Calculated properties

monoclinic Mo$_{4}$W$_{2}$Nb (C2/m) (at 4 GPa) was studied in r²SCAN, where its electronic density of states near the Fermi level (within about 0.2 eV) equals 0.450 states/eV per atom.
Within LDA, hexagonal Sc$_{3}$O (P6$_{3}$22) (+1.5% biaxial strain in the (0001) plane) is found to have an electronic density of states near the Fermi level (within about 0.2 eV) of 1.463 states/eV per atom.